Computed values

We ran r²SCAN with spin-orbit coupling on rhombohedral cesium lead fluoride and found that its valence-band-edge spin splitting calculated with r²SCAN is 33 meV, its linear-in-k spin-splitting parameter of the valence band edge from r²SCAN is 0.41 eV Å, its r2SCAN Rashba fraction of the VBM spin texture is 100 %, its uniaxial share of the spin texture around the valence band maximum, calculated with r2SCAN is 50 % and its overall single-axis fraction of the VBM spin texture (r2SCAN) is 50 %.
We ran r2SCAN on Nb3TcSi8 (space group C222) and found that its magnetic moment per atom is 0.00 Bohr magnetons per atom.
We ran r²SCAN+U on GdNiO2 (space group C2/m) and found that its mass density is 6.41 g/cc and its formation energy ΔE_cp relative to the most competing phases is 297 meV atom⁻¹.
When orthorhombic gallium selenide (space group No. 58) is calculated with r2SCAN, the calculated Kane parameter E_p for the transition across the lowest direct bandgap is 1.64 eV.
When monoclinic Ca2FeO6Os (space group No. 11) is calculated with r²SCAN+U with independent particles and r²SCAN+U's gap, at long wavelengths, the Δn(ω→0) in the IPA is 0.106 and the n(0) (IPA) is 2.62.
When orthorhombic GeO4Ti (space group No. 65) (temperature: 300) is calculated with r2SCAN, the κ_L along c at room temperature (r2SCAN-BTE) is 28.32 W/mK.
When trigonal Al6NiPt2 (space group No. 164) is calculated with PBEsol, the magnetic moment per atom is 0.00 Bohr magnetons per atom.
We ran Boltzmann equation in r²SCAN+U on rhombohedral Mg4NiO5 (space group No. 166) (temperature: 300) and found that its mean fractional linewidth ⟨Γ/ω⟩ at room temperature from the r2SCAN+U phonon Boltzmann equation is 0.86 % and its κ_C/(κ_P + κ_C) at room temperature (r2SCAN+U phonon BTE) is 2.59 %.
When monoclinic BiIn2K2Sb (space group No. 8) is calculated with r²SCAN+rVV10 (remark: only rough, in a semimetal), the second-highest principal plasma energy divided by the highest is 0.57.
When monoclinic CaInNaPbSe4 (space group No. 15) is calculated with HSE06, the calculated min. direct gap is 0.89 eV.
We ran Boltzmann equation in PET-MAD, on a structure that the potential relaxed and DFT didn't on orthorhombic Li2S3Si (space group No. 44) (temperature: 300) and found that its isotropic average of the lattice thermal conductivity κ_l at room temperature from MLP-based BTE calculations is 13.92 W/mK, its lattice thermal conductivity along the most conductive direction at room temperature from the Boltzmann transport equation with a machine-learned potential is 23.39 W/mK, its lowest directional lattice thermal conductivity at room temperature from the Boltzmann transport equation with a machine-learning interatomic potential is 8.68 W/mK, its κ_L,max/κ_L,min at room temperature (MLIP, BTE) is 2.69, its average isotopically pure lattice thermal conductivity at room temperature (BTE, machine-learning potential) is 14.16 W/mK and its average phonon linewidth-to-frequency ratio at room temperature from the Boltzmann transport equation with a machine-learned interatomic potential is 1.15 %.
When BeTiN2 (space group P3m1) is calculated with r2SCAN, the compression modulus is 237 GPa.
When the (100) facet of tetragonal C4NbTi3 (space group No. 139) is calculated with r2SCAN, the surface energy γ is 1.64 J m-2.
When Ga2SbAs (space group I-42d) is calculated with AMSET without the carriers' screening of phonons (r²SCAN's bands fitted to HSE06's, with spin-orbit coupling), the hole mobility at 600 K (AMSET) is 208 cm²/(V s), the AMSET thermopower at 600 K for 10¹⁹ cm⁻³ hole doping is 334 uV/K, the second-best-axis μ_p at 600 K computed with AMSET is 203 cm²/(V s), the polar optical phonon scattering rate of holes in the pure crystal at 600 K is 17.5 per ps, the Fröhlich scattering fraction for holes in the impurity-free crystal at 600 K is 80 % and the σ (p = 10¹⁹ cm⁻³, 600 K, AMSET) is 201 S/cm.
When CuZnSeBr (space group R3m) is calculated with rev-vdW-DF2, the magnetic moment per atom is 0.00 Bohr magnetons per atom.
We ran r2SCAN on rhombohedral CdHfN2 (space group No. 166) and found that its average volume per atom is 12.7 Å3/atom.
When orthorhombic O4RuTi (space group No. 65) is calculated with SCAN, the E_f is -2.25 eV/atom.
We ran r2SCAN on the (110) surface of Mg2AsN3 (space group Cmc21) and found that its surface energy γ is 1.68 J m-2.
We ran r²SCAN+U on hexagonal CsNiO2 (space group No. 177) and found that its E_f is -1.13 eV/atom.
We ran r2SCAN on the (101) surface of Lu2Sc2SiBiTe2 (space group C2/m) and found that its WF is 3.60 eV.
When the (107) facet of tetragonal IIn2Rb2Sb2 (space group No. 139) is calculated with PBEsol, the surface energy γ is 0.18 J m-2.
When double perovskite BiO6Sr2Y is calculated with r2SCAN, the mass density is 6.36 g/cc, the formation energy ΔE_cp relative to the most competing phases is -47 meV atom⁻¹ and the cohesive energy is 5.35 eV/atom.
We ran r²SCAN+rVV10 on tetragonal AlCH (space group No. 129) and found that its compression modulus is 48 GPa.
We ran r²SCAN0 on tetragonal LuO6PrTe (space group No. 79) and found that its average volume per atom is 17.2 Å3/atom.
We ran r2SCAN on RbNa2PO4 (space group Pmn21) and found that its E_f is -2.36 eV/atom.
We ran r2SCAN on TbNbO4 (space group I41/amd) and found that its E_f is -3.36 eV/atom.
We ran r2SCAN on zircon-type yttrium orthovanadate and found that its orientationally averaged coefficient of linear thermal expansion α_L at room temperature from fully quasiharmonic r²SCAN calculations is 3.6 ×10⁻⁶ K⁻¹ and its absolute ratio of negative- to positive-Grüneisen mode contributions to thermal expansion at room temperature, calculated with r²SCAN is 28 %. As measured, it has a linear thermal expansion coefficient of 7.3 10⁻⁶/K.
When monoclinic MgSn4Te5 (space group No. 12) (temperature: 600, bands: hse06, carriers: holes, doping: 19) is calculated with strained cells' stresses (r²SCAN+rVV10), the longitudinal elastic stiffness given to AMSET is 84 GPa.
When patronite vanadium tetrasulfide (space group No. 15) is calculated with r²SCAN+rVV10 (remark: without scattering by spins), the lattice thermal conductivity κ_a at room temperature from r2SCAN BTE calculations is 13.65 W/mK, the lattice thermal cond. κ_latt ∥ b (T = 300 K, r2SCAN, Boltzmann eq.) is 1.04 W/mK, the κ_L along c at room temperature (r2SCAN-BTE) is 1.80 W/mK, the directionally averaged lattice thermal conductivity κ_l at room temperature for a monoisotopic composition (Peierls–Boltzmann equation, r2SCAN) is 6.93 W/mK and the highest principal lattice thermal conductivity (LTC) at room temperature from an r2SCAN phonon BTE calculation is 18.47 W/mK.
When rhombohedral silicon diiodide (space group No. 166) is calculated with r²SCAN+D4, the mass density is 4.47 g/cc and the formation energy ΔE_cp relative to the most competing phases is 332 meV atom⁻¹.
When trigonal As8Se3Si6 (space group No. 157) is calculated with r²SCAN+D4, without spin-orbit coupling, over all directions, the electron effective mass is 0.37 m_e.
We ran r²SCAN+rVV10 on Ga9As8N (space group P1) and found that its average volume per atom is 20.9 Å3/atom.